DFT results

Ta2W3Mo2 (space group R-3m) | SCAN | theoretical band-gap energy: 0.00 eV